{"formula": "HoZrSb", "sg": "I4/mmm, tetragonal", "xc": "DFT-r2SCAN", "remark": "4f moments left out; the magnetic order is undecided", "net spin moment [Bohr magnetons per atom]": 0.06}
{"formula": "LiCa2ScO4", "sg": "C2", "xc": "DFT-r2SCAN", "net spin moment [Bohr magnetons per atom]": 0.00}
{"formula": "NbSb2", "sg": "C2/m, monoclinic", "xc": "vdW-DF3-opt2", "net spin moment [Bohr magnetons per atom]": 0.00}
{"formula": "FePSe", "sg": "P2_1/c, monoclinic", "xc": "DFT-r2SCAN", "net spin moment [Bohr magnetons per atom]": 0.00}
{"formula": "Zr2O3(CNO)2", "sg": "P-1", "xc": "r²SCAN+rVV10", "net spin moment [Bohr magnetons per atom]": 0.00}
{"formula": "BaZnGaSn2", "sg": "I4mm, tetragonal", "xc": "DFT-r2SCAN", "net spin moment [Bohr magnetons per atom]": 0.00}
{"formula": "KCu2S2", "sg": "Pnma, orthorhombic", "xc": "r²SCAN+rVV10", "net spin moment [Bohr magnetons per atom]": 0.00}
{"formula": "Li2Pt2B", "sg": "P4/mbm, tetragonal", "xc": "DFT-PBEsol", "net spin moment [Bohr magnetons per atom]": 0.00}